Simulation summary

Formula & Space group & Method & Volume [Å³ per atom] \\
\hline
KLaZr2O6 & Amm2 & DFT-PBEsol & 14 \\